Calculated properties

Formula	System	Functional	Remark	r(O-Ga) [Å]	O–Hf bond length to the adsorbate [Å]
amorphous InGaZnO4 with 6.9 OH per nm²	surface O atom (bonded to Ga, and to Hf of the adsorbate; 0.5 Å below the adsorbate-free surface's top heavy atom) beside the adsorbed product of the step O-Hf(NMe2)3* + H2O → O-Hf(NMe2)2(OH)* + HNMe2 (earlier: Hf(NMe2)4 binds at O-H and loses NMe2 as HNMe2), coverage 0.86 per nm²	r2SCAN+rVV10	one small patch, and a learned potential made the glass; the surface is metastable, as it has a lower form; the product may have lower forms	1.84	1.92